1. AlSbO4 (Cmmm): HSE06 energy of formation -2.14 eV per atom
2. Tl2In10Sn3Te19 (thallium indium tin telluride) (C2, no. 5): r2SCAN+rVV10 energy of formation -0.38 eV per atom
3. NaMgN (sodium magnesium nitride) (P4/nmm, no. 129): r²SCAN energy of formation -0.45 eV per atom
4. GdYO3 (R-3): r²SCAN energy of formation -3.75 eV per atom
5. Sn2OIF (Ama2): r²SCAN energy of formation -1.39 eV per atom
6. Mg(OH)Br (P3m1): HSE06+D3 energy of formation -1.76 eV per atom
7. ordered Ge0.5Si0.5Se (P21/m, no. 11): r2SCAN+rVV10 energy of formation -0.27 eV per atom
8. ZnGaNOF6 (P3, no. 143): HSE06+D3 energy of formation -1.97 eV per atom
9. CdZn5Se3S3 (P1): HSE06 energy of formation -0.89 eV per atom
10. Bi5Sn2O12 (bismuth tin oxide) (C2/m, no. 12): r²SCAN energy of formation -1.39 eV per atom
11. CuAsTe2 (Pnma, no. 62): HSE06+D3 energy of formation 0.00 eV per atom
12. Bi2O2(TeO3) (Cmce): r2SCAN+rVV10 energy of formation -1.31 eV per atom
13. ordered Ba0.5Ca0.5FeN (P-4m2, no. 115): r²SCAN energy of formation -0.58 eV per atom
14. InZrF5 (Cmce): r²SCAN energy of formation -3.41 eV per atom
15. Sn13O24 (tin oxide) (P42/m, no. 84): r²SCAN energy of formation -1.80 eV per atom
16. RaSiO3 (Pnma): r²SCAN energy of formation -3.17 eV per atom